Crystal; Symmetry; Case; Functional; Quadrupole coupling eQVzz/h of ¹³⁷Ba [MHz]; Net spin on the atom (in its Voronoi cell) [electrons]
monoclinic HfO₂; P2₁/c; Ba incorporated on the Hf sublattice paired with Sn incorporated on the Hf sublattice, charge -1, spin 1/2, about C1 symmetry, nucleus: Ba with 8 O at 2.38 to 3.21 Å, part of the defect, 4.43 Å from the atom with the most spin; DD-PBE0 on HSE06 geometries; -118; 0.020